WRuNi$_{2}$ [No. 119], (100) surface, 3.7-Å-thick slab
functional: hybrid DFT (HSE06)
remark: doubtful: it includes the strain energy of another functional's geometry
γ$_{surf}$: 2.9 J/m^2

LiTaCoAl [No. 216], (110) surface, 12.5-Å-thick slab
functional: TASK
vacuum work function: 3.1 eV

La$_{3}$Pt$_{2}$Si$_{4}$ [No. 12]
functional: HSE12s
density of states within about 0.4 eV of the Fermi energy: 0.469 states/eV per atom

HgZn2Te3 [Pm], neutral Zn vacancy (site 4 of 4), 24-atom cell, from the pure elements
functional: DFT (PBEsol)
defect formation energy: 1.9 eV

TiTaMo2 [Cmcm], (110) surface, 10.3 Å film
functional: DFT (PBEsol)
density of states within about 0.2 eV of the Fermi energy: 1.153 states/eV per atom

NiSe2 [P-3m1], sheet, 3 layers
functional: HISS
remark: doubtful: this k-mesh is coarse for a metal
vacuum work function: 5.2 eV

Mg$_{3}$Zn$_{9}$Al$_{2}$ [No. 71], (001) surface, 11.7-Å-thick slab
functional: DFT (r2SCAN)
γ$_{surf}$: 0.9 J/m^2

Sc5ZrRh4 [P4/mmm]
functional: GAM
density of states within about 0.4 eV of the Fermi energy: 0.707 states/eV per atom

TiV$_{5}$CrMo [No. 71]
functional: hybrid DFT (HSE06)
cell volume per atom: 13 A^3/atom

Y$_{2}$Sc$_{5}$GaN$_{8}$ [No. 21], neutral nitrogen self-interstitial, 32-atom supercell, referenced to the pure elements
functional: DFT (LDA)
remark: doubtful: it includes the strain energy of another functional's geometry
defect formation energy: 0.2 eV

Sr$_{2}$Rh$_{2}$Ga$_{3}$ [No. 12], ruthenium replacing rhodium, 1/8 substitution
functional: GAM
remark: doubtful: the cells may differ in a second way, such as a distortion that only some of them made, so their differences needn't come from the stated change
density of states within about 0.4 eV of the Fermi energy: 0.471 states/eV per atom

Ti$_{2}$SiGe [No. 47], neutral silicon on the germanium site, 32-atom supercell, referenced to the pure elements
functional: DFT (PBEsol)
defect formation energy: -0.2 eV

Ag$_{5}$Se$_{4}$ [No. 87], (101) surface, 11.8-Å-thick slab
functional: BEEF-vdW
density of states within about 0.2 eV of the Fermi energy: 0.384 states/eV per atom

CrIr$_{4}$, (110) slab, ~8 Å thick ({210} of the parent cubic lattice)
functional: hybrid DFT (HSE06)
density of states within about 0.2 eV of the Fermi energy: 0.650 states/eV per atom
spin polarization near the Fermi level: 24.71 %
largest atomic spin magnetic moment: 3.013 Bohr magnetons

Ca$_{2}$SnO$_{4}$ [No. 55], molybdenum replacing calcium, 1/8 substitution
functional: optB86b-vdW+U
remark: doubtful: the moment doesn't fit the electron count, so bands are partly filled on this k-mesh
net spin magnetisation per cell: 2.94 Bohr magnetons
largest atomic spin magnetic moment: 2.681 Bohr magnetons

IrCo5Ni4 [P3m1], Pd substituting for Ni (site 2 of 4), 25% Pd
functional: PBEsol+DMFT
highest long-lived on-site d-electron moment in the paramagnetic (PM) phase: 0.882 Bohr magnetons
max. d-shell μ$_{inst}$: 1.652 Bohr magnetons